crystal; system; functional; remark; result
gas-phase dissociative electron attachment e⁻ + InHEt2 → InHEt⁻ + C2H5; -; PBE0-D3(BJ)//ωB97X-D3(BJ); not checked against measurements; thermodynamic threshold energy at 0 K 1.11 eV
clean ruthenium (0001) surface; reaction EtSH → C2H5S* + H* (EtSH = ethanethiol), simulation cell cross-section 1.01 nm²; optB88-vdW//r2SCAN+rVV10; r2SCAN+rVV10 missed its lab check on barriers; "activation energy from the adsorbed state 0.22 eV; ΔE‡ relative to the separated reactants -1.38 eV"
Al(CH3)Cl2* → AlCl2* + CH3* on Ni(111); -; optB88-vdW//rev-vdW-DF2; "this method puts whole depositions too far uphill; a bond is so stretched that an adsorbate may be little more than its pieces"; reaction energy for separately adsorbed reactants and products -0.03 eV
an O vacancy near the interface of Al2O3 on Al0.25Ga0.75N(0001); 1.1 Å into the amorphous Al2O3 from interface 2, the N face, (000-1), of Al0.25Ga0.75N against Al2O3, total charge +1, reaction: H in the O vacancy → the vacancy + H on a nearby anion; r²SCAN; "one path at one site in one model; the products have a lower arrangement; only H's modes are counted; not checked against measurements"; "forward-barrier shift from zero-point motion with hydrogen -0.079 eV; zero-point vibrational energy (ZPVE) correction to the forward barrier height, deuterium case -0.056 eV; ZPVE correction to the reverse reaction barrier with H -0.175 eV; ΔZPE‡_rev (D) -0.124 eV; zero-point energy contribution to ΔE of reaction, with hydrogen 0.096 eV; zero-point energy contribution to ΔE of reaction, with deuterium 0.068 eV"